DFT results

When a 2D sheet of HfSeTe (two monolayers stacked with a 180° twist, tellurium above tellurium) is calculated with PBE+rVV10L (remark: doubtful), the work function is 4.85 eV. When a 2D sheet of GeGaSbTe4 is calculated with rVV10 (remark: doubtful), the work function is 5.00 eV. We ran PW91 on a sheet of CoTe2 (two layers, parallel, Te over Co) and found that its work function is 4.87 eV. We ran HSE03 on a 2D sheet of carbon (C) (two stacked monolayers, same orientation, carbon over hollow sites) (remark: doubtful) and found that its work function is 4.32 eV. When a 2D sheet of tantalum(IV) sulfide (TaS2) is calculated with r²SCAN+rVV10, the work function is 5.11 eV. When a 2D sheet of diindium tritelluride (In2Te3) is calculated with PBE+D3(BJ), the work function is 5.29 eV. When a 2D sheet of niobium disulphide (NbS2) is calculated with DFT (LDA), the work function is 6.28 eV. We ran DFT (LDA) on a sheet of NbSSe (remark: doubtful) and found that its work function is 6.07 eV.